Computed values

Crystal  Symmetry  System  Theory  Remark  Result
cubic aluminum arsenide  -  As_Al defect, in its lowest form at each charge  DFT-HSE06  not checked against measurements  diagonal component of the isotropic elastic dipole tensor, P11 = P22 = P33 (charge state +1, EF at VBM, positive for lattice expansion) 2.5 eV
reaction Ru(C6H6)(chd)(g) → Ru(s) + 5/3 C6H6(g) + C2H4(g)  -  chd: 1,3-cyclohexadiene  ωB97M-V with measured sublimation enthalpies  this method missed its lab check  enthalpy of reaction at 298 K -1.20 eV
transition state in the aqueous cleavage of the Ge-H bond of GeH(GeH3)2-H (a cluster model of germanium) by NH2O⁻  -  3 further explicit waters, etchant at 1 mol/L, direct path with no adduct; at this point: Ge-O forms, Ge-H breaks and 2 H transfers  B3LYP-D4/C-PCM  -  Ge(central)–H(leaving) bond length 2.197 Å; modulus of the imaginary frequency ωi 861 cm⁻¹; length of the partially formed Ge-O bond 1.930 Å; angle θ between the incipient bond and the bond to the leaving group (LG) 174 °
gas-phase dissociative ionization e⁻ + Cu(acac)(OH2) → Cu(acac)⁺ + H2O + 2 e⁻  -  acac: acetylacetonato  PBE0-D3(BJ)//ωB97X-D3(BJ)  not checked against measurements; the double hybrid and the other functionals disagree  Eth (thermochemical, 0 K) 8.15 eV
Mo-Mo contact between bcc (110) faces with interfacial S at 3.6 at/nm²  -  listed from the bottom up, close-packed rows parallel  LAK + Landauer transport  the same calculation in r2SCAN missed its lab check on sharp joins of pure metals; an idealized interface  area-normalized resistance 0.696 fΩ m²; electron reflection coefficient R (mean) 43.7 %; Landauer–Büttiker conductance per unit area 0.6285 ×10¹⁵ S/m²
N-doped amorphous In-Ga-O (one N_O, In:Ga = 1:1)  -  mean over 7 sites with 1 In + 2 Ga around the replaced O  DFT-HSE06  a learned potential made the glass; not checked against measurements, and a related check on crystals missed; the RPA puts such levels lower in energy  (1+/1−) thermodynamic transition level below the conduction band edge 0.69 eV
N dangling bond (backed by two Si) with added H near the interface of nitrided SiO2 on Si0.75Ge0.25(110) strained to Si  -  0.2 Å into the Si0.75Ge0.25 from interface 2  HISS  one site in one model; the defect moves or rebonds away from this site; a lower structure may be missing; the same calculation in HSE06 missed its lab check  passivation energy referenced to molecular H2 (negative = exothermic, EF at mid-gap of Si0.75Ge0.25) -1.25 eV
amorphous TiO2 with 4.1 OH per nm²  -  reaction Ru(chd)(CO)3 → Ru(chd)(CO)2* + CO (Ru(chd)(CO)3 = tricarbonyl(1,3-cyclohexadiene)ruthenium), 1.46 nm² cell, gas at 10 Pa  transition-state theory on r²SCAN+rVV10  this method missed its lab check on sticking probabilities; a lower path may exist; one patch of a glass that a learned potential made  Arrhenius activation energy of the reaction from the adsorbed state at 250 °C 1.65 eV; log10 of the prefactor of the reaction from the adsorbed state in s⁻¹ at 250 °C 13.2; log10 of the forward rate constant from the adsorbed state (s⁻¹) at 250 °C -2.7; log10 of the rate constant of the reverse reaction in s⁻¹ at 250 °C 8.2; log10 γ (γ = reaction probability per collision) at 250 °C -13.0
AlN(0001), with NH2 on three in four of the top Al atoms and NH3 on the rest  -  tetrakis(tert-butoxo)hafnium adsorbed, 1.00 nm² cell  transition-state theory on optB88-vdW//r²SCAN+rVV10  not checked against measurements; crowded by its periodic images; the polar slab has an unscreened field  Arrhenius parameter Ea of molecular desorption at 250 °C 1.39 eV; common logarithm of k_des in s⁻¹ for the molecularly adsorbed species leaving intact at 150 °C 2.7; common logarithm of k_des in s⁻¹ for the molecularly adsorbed species leaving intact at 250 °C 5.9; common logarithm of k_des in s⁻¹ for the molecularly adsorbed species leaving intact at 350 °C 8.1; common logarithm of k_des in s⁻¹ for the molecularly adsorbed species leaving intact at 450 °C 9.6
(312) twin boundary in C11b WSi2  -  -  PBEsol + Landauer transport  the same calculation in r2SCAN missed its lab check on pure metals' clean boundaries; sensitive to the cell, as the crystal has few channels  area-normalized resistance 6.11 fΩ m²; electron reflection coefficient R (mean) 47.5 %; Landauer–Büttiker conductance per unit area 0.07780 ×10¹⁵ S/m²
amorphous SiO2 film surface with an areal OH density of 4.1/nm²  -  RuO4 adsorbed on a full inhibitor layer of butyl(dimethylamino)dimethylsilane (bound by SiMe2(nBu)(NMe2) + H* → SiC6H15* + C2H7N; 2.1 per nm²), 1.45 nm² cell, gas at 10 Pa  transition-state theory on HSE06-D3(BJ)//r²SCAN+rVV10  not checked against measurements; one patch of a glass that a learned potential made; the slab has a lower form; with estimated vibrations  log10 of the equilibrium site occupancy (fraction of sites) by the intact molecule at 250 °C, neglecting reactions -6.1
the gas-phase reaction NI2 → NI + I  -  -  ωB97M(2)//PBE0-D3(BJ)  not checked against measurements  reaction enthalpy for bond cleavage at 298 K 126.6 kJ/mol
amorphous In-Ga-Zn-O (In:Ga:Zn = 10:1:1)  -  O atom (bonded to 4 In; 2.94 Å from the defect) at an O vacancy holding one H (charge -1; as H on metal; the missing O was bonded to 3 In; nearest metals In at 2.1 Å, In at 2.2 Å, In at 2.4 Å, Ga at 2.9 Å and In at 3.5 Å)  HSE06 on r²SCAN geometries  such values missed their lab check; a learned potential made the glass; it may ionize in a larger cell; metals trap two of the electrons, and in HSE06 such forms are almost never as stable as charge +1; includes a lasting rearrangement of the glass; the sign means little, as η is near 1  ¹⁷O quadrupolar coupling constant C_Q 2.06 MHz
vitreous ZrO2  -  reaction Zr-O + H2 → Zr-H + H-O of one molecule with one Zr-O bond, at one 2.07 Å bond picked for a low transition state, with the attacked Zr bonded to 6 O, and the leaving O to 3 Zr at angles of 126° and 129° to the bond  r²SCAN+rVV10  a learned potential made the glass; other bonds change too; the attacked bond doesn't fully break  ZPE correction to the reaction energy (from the gas-phase molecule and pristine glass) 0.23 eV
amorphous Si3N4 with surface densities of 4.3 NH2 and 4.3 NH per nm²  -  reaction [C2F3O2]* + HfCp(NMe2)3 → NMe2* + [C2F3O2]Hf(C5H5)(NMe2)2 (HfCp(NMe2)3 = (cyclopentadienyl)tris(dimethylamido)hafnium) at a full inhibitor layer of CF3COOH (bound by CF3COOH + NH2* → C2O2F3* + NH3; 3.4 per nm²), less one molecule per cell,, 1.16 nm² cell  HSE06-D3(BJ)//r²SCAN+rVV10  not checked against measurements; a higher saddle may lie on the way; an unconfirmed saddle; its edge-sharing tetrahedra may be unusually reactive; one patch of a glass that a learned potential made; the slab has a lower form  TS energy relative to separated reactants 2.47 eV; activation barrier relative to the adsorbed state 3.41 eV
slab model of the orthorhombic Pca21 Hf0.5Zr0.5O2 (010) surface (free-standing, 6 cation layers)  -  polar axis c, Hf and Zr in alternate planes, with 2 × (O added as a peroxide) on each face per 27 Å² cell  LDA on r²SCAN+rVV10 geometries  not checked against measurements  surface energy σ (mean of both faces, relative to the crystal and free O2 at 0 K) 1.7 J/m²; energy with respect to the bulk monoclinic (P21/c) phase and isolated O2 at 0 K 520.4 meV per cation; polymorph energy of the bulk from which the slab was cut, measured from the monoclinic (P21/c) bulk 43.3 meV per cation; adsorption energy per O atom as peroxide, relative to the bare film and O2 (negative if favorable) -0.247 eV; absolute value of the vacuum-level discontinuity across the film 0.01 eV
α-Rh2As  -  -  r²SCAN+SOC + Boltzmann transport  the same calculation in r2SCAN missed its lab check  electron mean free path λ at 295 K, from the ρλ product and the phonon-limited resistivity 22.7 nm; current-weighted mean electron scattering length λ_mfp at 295 K 23.1 nm
germanium dangling bond with two O back-bonds and one Ge back-bond near the GeO2/Ge(001) interface (model no. 2)  -  1.1 Å into the amorphous GeO2 from interface 1, total charge 0, reaction: Ge• + HF → Ge-F + H  HISS + transition-state theory with a kT/h prefactor  one path at one site in one model; a route with other bond changes is lower; an end point may not be fully relaxed; more than one step, with one saddle converged; not checked against measurements  common logarithm of the zero-point-corrected back-reaction rate in s⁻¹ at 125 °C 0.9; common logarithm of the zero-point-corrected back-reaction rate in s⁻¹ at 400 °C 6.1
near-interface Si_C defect in SiO2/4H-SiC(11-20)  -  3.7 Å into the 4H-SiC from interface 2, at a site bonded to 4 Si  TASK  one site in one model; shallow levels aren't counted; includes a wider rearrangement of the stack; its depth differs with its charge  equilibrium charge state for EF = E_VBM of 4H-SiC 4 e; stable charge q for a Fermi energy at the 4H-SiC conduction-band edge 0.00 e
amorphous Si2N2O functionalized with NH2 at 1.7/nm², OH at 3.4/nm² and NH at 3.4/nm²  -  reaction SiCl4 → SiCl3* + Cl*, 1.18 nm² cell  r²SCAN+rVV10  its edge-sharing tetrahedra may be unusually reactive; one patch of a glass that a learned potential made; the slab has a lower form  r(Cl–Si) for the bond formed, product structure 2.35 Å; r(Si–O) for the bond formed, product structure 1.59 Å
clean NiAl(110) slab  -  C atom (bonded to 3 H and C; 3.7 Å above the adsorbate-free surface's top heavy atom) of intact adsorbed iPrOH, coverage 1.08 per nm²  r²SCAN on r²SCAN+rVV10 geometries  -  net Bader charge of the carbon atom in the ground state 0.02 e
gas-phase electron-impact dissociative ionization CrBr + e⁻ → Br⁺ + Cr + 2e⁻  -  -  r²SCAN-D4//ωB97X-D3(BJ)  not checked against measurements; includes a large, rough spin-orbit shift  Eth (thermochemical, 0 K) 15.09 eV
gallium arsenide (GaAs)  F-43m  under a constant hydrostatic pressure of 4 GPa, in tension along [111], other stresses relaxed, stress and strain counted from the hydrostatic state  DFT-r2SCAN  -  separation of the gallium–arsenic neighbours most extended by the load at 12.5% applied tensile strain 2.642 Å; separation of the gallium–arsenic neighbours most extended by the load at 15% applied tensile strain 2.713 Å; separation of the gallium–arsenic neighbours most extended by the load at 17.5% applied tensile strain 2.798 Å; separation of the gallium–arsenic neighbours most extended by the load at 20% applied tensile strain 2.896 Å; separation of the gallium–arsenic neighbours most extended by the load at 22.5% applied tensile strain 3.016 Å
adsorbate-free Rh(111) surface  -  ordered monolayer of the thiol C4H10S (R-SH → RS* + ½ H2, R = butyl), 4.02 molecules per nm², 1 per cell  optB88-vdW on rev-vdW-DF2 geometries  this kind of calculation missed its lab check; such changes were mostly too negative; noisy by about 0.05 eV  ΔWF upon coating -1.59 eV